First-principles data

DFT (r2SCAN) run on ZrO2/Pd interface (remark: a learned potential made the glass) finished: work function of the parted electrode = 4.926 eV, unrelaxed work of separation = 1.200 J/m²
DFT (r2SCAN) run on HfO2/crystalline RuW interface, interfacial oxygen 4.5 nm⁻² (remark: a learned potential made the glass) finished: work function of the parted electrode = 5.419 eV, unrelaxed work of separation = 2.647 J/m²
DFT (r2SCAN) run on HfO2/crystalline Pd3W interface, interfacial oxygen 7 nm⁻² (remark: a learned potential made the glass) finished: work function of the parted electrode = 6.356 eV, unrelaxed work of separation = 2.553 J/m²
DFT (r2SCAN) run on HfO2/Cd interface (remark: a learned potential made the glass) finished: work function of the parted electrode = 3.846 eV, unrelaxed work of separation = 0.511 J/m²
DFT (r2SCAN) run on Al2O3/crystalline Ti3HfN4 interface, interfacial oxygen 7 nm⁻² (remark: a learned potential made the glass) finished: work function of the parted electrode = 5.880 eV
DFT (r2SCAN) run on largely disordered Pb3Zr on amorphous HfO2 with 7 O/nm² between them (remark: a learned potential made the glass) finished: work function of the parted electrode = 4.607 eV
DFT (r2SCAN) run on crystalline Ta3HfN4 on amorphous Al2O3 with 7 O/nm² between them (remark: a learned potential made the glass) finished: work function of the parted electrode = 5.749 eV
DFT (r2SCAN) run on Al2O3/crystalline HfZrN2 interface, interfacial oxygen 2 nm⁻² (remark: a learned potential made the glass) finished: work function of the parted electrode = 4.606 eV, unrelaxed work of separation = 3.946 J/m²
DFT (r2SCAN) run on crystalline IrPt on amorphous ZrO2 (remark: a learned potential made the glass) finished: work function of the parted electrode = 5.588 eV, unrelaxed work of separation = 1.587 J/m²
DFT (r2SCAN) run on Al2O3/crystalline MgMo interface (remark: a learned potential made the glass) finished: work function of the parted electrode = 3.614 eV, unrelaxed work of separation = 2.441 J/m²
DFT (r2SCAN) run on crystalline TiW on amorphous HfO2 with 2 O/nm² between them (remark: a learned potential made the glass) finished: work function of the parted electrode = 3.753 eV, unrelaxed work of separation = 3.255 J/m²
DFT (r2SCAN) run on Al2O3/largely disordered Zr3Tc interface, interfacial oxygen 7 nm⁻² (remark: a learned potential made the glass) finished: work function of the parted electrode = 3.383 eV
DFT (r2SCAN) run on HfO2/crystalline HfTiN2 interface, interfacial oxygen 7 nm⁻² (remark: a learned potential made the glass) finished: work function of the parted electrode = 5.439 eV
DFT (r2SCAN) run on AgPt on amorphous Al2O3 (remark: a learned potential made the glass) finished: work function of the parted electrode = 4.198 eV, unrelaxed work of separation = 0.745 J/m²
DFT (r2SCAN) run on ZrO2/crystalline HfNb interface, interfacial oxygen 7 nm⁻² (remark: a learned potential made the glass) finished: work function of the parted electrode = 3.913 eV, unrelaxed work of separation = 3.256 J/m²
DFT (r2SCAN) run on largely disordered BeTa on amorphous HfO2 with 2 O/nm² between them (remark: a learned potential made the glass) finished: work function of the parted electrode = 4.232 eV, unrelaxed work of separation = 3.512 J/m²
DFT (r2SCAN) run on ZrO2/FeZn interface (remark: a learned potential made the glass) finished: work function of the parted electrode = 4.078 eV, unrelaxed work of separation = 0.944 J/m²
DFT (r2SCAN) run on largely disordered HfMg on amorphous HfO2 with 7 O/nm² between them (remark: a learned potential made the glass) finished: work function of the parted electrode = 3.731 eV
DFT (r2SCAN) run on HfO2/largely disordered Ti3Ni interface, interfacial oxygen 7 nm⁻² (remark: a learned potential made the glass) finished: work function of the parted electrode = 3.794 eV
DFT (r2SCAN) run on HfO2/largely disordered Hf3Cu interface (remark: a learned potential made the glass) finished: work function of the parted electrode = 3.658 eV, unrelaxed work of separation = 3.806 J/m²
DFT (r2SCAN) run on Al2O3/Os3Zn interface (remark: a learned potential made the glass) finished: work function of the parted electrode = 4.311 eV, unrelaxed work of separation = 1.296 J/m²
DFT (r2SCAN) run on ZrO2/crystalline Ni3Ti interface, interfacial oxygen 7 nm⁻² (remark: a learned potential made the glass) finished: work function of the parted electrode = 4.764 eV, unrelaxed work of separation = 4.112 J/m²
DFT (r2SCAN) run on ZrO2/crystalline MoZrN2 interface, interfacial oxygen 4.5 nm⁻² (remark: a learned potential made the glass) finished: work function of the parted electrode = 5.559 eV
DFT (r2SCAN) run on Al2O3/AuTi interface (remark: a learned potential made the glass) finished: work function of the parted electrode = 3.903 eV, unrelaxed work of separation = 1.943 J/m²